AlB2-type VB2 (space group P6/mmm), (11-20) surface, 9.0 Å film; LDA (remark: doubtful: it includes the strain energy of another functional's geometry); surface energy 3.77 J/m2
zinc-blende GaSb (space group F-43m); PET-OMAD-S (machine-learned potential); volume 28.5 Å³/atom
hexagonal Co4TiW (space group P-6m2, hexagonal); MACE-MPA-0 (machine-learned potential); formation energy -0.15 eV/atom
β1-NiZn, neutral Ni_Zn center, under +3% of biaxial strain in the (001) plane, 32-atom cell, Zn-rich; PET-OMat-S (machine-learned potential); formation energy 1.12 eV
monoclinic Bi4InLiSb4Te14 (space group P2/m, monoclinic); LDA; formation energy -0.24 eV/atom
monoclinic S4Se2Sn3 (space group C2/m, monoclinic), 2D form, 1 layer; PBE0@PBE; calculated smallest direct gap 2.387 eV
monoclinic ordered Sn0.25Ge0.75Se0.75Te0.25 (space group Pm, monoclinic), neutral Sn_Ge center (site 2 of 3), 32-atom cell, from the pure elements; rVV10; formation energy -0.27 eV
rhombohedral I3Sb (space group R-3, rhombohedral), 2D form, 2 layers; PBE+D3(BJ); ionization potential 6.00 eV